Task: estimate the TM result for In replacing Nb in rock-salt NbC [#225] (1 in 16).
Answer: average DOS within approximately ±0.4 eV of the Fermi level 0.368 states/eV per atom

Q: What does mTASK give for O replacing C in HfTaCN [#156] (1 in 9)?
A: The average DOS within approximately ±0.4 eV of the Fermi level is 0.227 states/eV per atom.

Task: estimate the BLYP result for Sc2TiZnN [P4/mmm].
Answer: average DOS within approximately ±0.4 eV of the Fermi level 0.628 states/eV per atom

Q: What does TASK give for Ag replacing Zn (site 1 of 3) in Ca₂Zn₃Al [#8] (8.33% Ag)?
A: The average DOS within approximately ±0.4 eV of the Fermi level is 0.385 states/eV per atom.

Q: What does optB88-vdW give for a neutral In-on-Ca antisite in Ca₂Au₃InAl₄ [#115] (30-atom cell)?
A: The average DOS within approximately ±0.4 eV of the Fermi level is 0.414 states/eV per atom.

Task: estimate the GAM result for a neutral Si vacancy (site 2 of 4) in Co3Ni3Si4 [Pmm2] (30-atom cell).
Answer: average DOS within approximately ±0.4 eV of the Fermi level 0.812 states/eV per atom, spin polarisation near the Fermi level -39.05 %, net spin magnetic moment per cell 9.483 μ_B and highest spin magnetic moment among all atomic sites 1.304 μ_B

Task: estimate the HSE06 result for a neutral Zn vacancy in La₂ScZn [#99] (32-atom cell).
Answer: average DOS within approximately ±0.4 eV of the Fermi level 1.002 states/eV per atom

Q: What does PBEsol give for V₃Ir₅ [#38]?
A: The average DOS within approximately ±0.4 eV of the Fermi level is 0.845 states/eV per atom.

Q: What does optB88-vdW give for Mo substituting for Co in Co2AlSi2 [P-3m1] (5.56% Mo)?
A: The average DOS within approximately ±0.4 eV of the Fermi level is 0.387 states/eV per atom.

Task: estimate the PBEsol result for a neutral Cr vacancy in Ag₂Cr₃TaS₈ [#166] (28-atom cell) (remark: doubtful: the moment doesn't fit the electron count, so bands are partly filled on this k-mesh).
Answer: average DOS within approximately ±0.4 eV of the Fermi level 0.422 states/eV per atom, spin polarisation near the Fermi level 57.72 %, net spin magnetic moment per cell 12.15 μ_B and highest spin magnetic moment among all atomic sites 2.678 μ_B

Q: What does BEEF-vdW give for BaAu₂Ga₂ [#129]?
A: The average DOS within approximately ±0.4 eV of the Fermi level is 0.567 states/eV per atom.

Q: What does r²SCAN+rVV10 give for Co₂Ni₂Cu₃ [#160]?
A: The average DOS within approximately ±0.4 eV of the Fermi level is 0.740 states/eV per atom, the spin polarisation near the Fermi level is -60.42 % and the highest spin magnetic moment among all atomic sites is 1.878 μ_B.